interstitial O in amorphous In-Ga-Zn oxide (In:Ga:Zn = 3:2:1), at a site where it rests at charge 0 as a peroxide ion, with O bonded to In at 2.11 Å, In at 2.34 Å, In at 2.56 Å, and O bonded to In at 2.17 Å, In at 2.26 Å, In at 2.31 Å
functional: DFT (r2SCAN)
remark: a learned potential made the glass; not checked against measurements, and a related check on crystals missed; a single hole may be bound too weakly; one site in one model; a lower form exists; includes a lasting rearrangement of the glass
(−/2−) thermodynamic transition level below the conduction band edge: 0.84 eV
(−/2−) thermodynamic transition level above the valence band edge: 0.61 eV

O interstitial in 2:1:2 (In:Ga:Zn) amorphous In-Ga-Zn oxide, where the defect of charge 0 is a peroxide species, each O coordinated to Zn and In, the first at 2.00 and 2.14 Å, the second at 1.93 and 2.27 Å, respectively
functional: DD-PBE0
remark: a learned potential made the glass; not checked against measurements, and a related check on crystals missed; a single hole may be bound too weakly; one site in one model; includes a lasting rearrangement of the glass
(−/2−) thermodynamic transition level below the conduction band edge: 1.12 eV
(−/2−) thermodynamic transition level above the valence band edge: 2.03 eV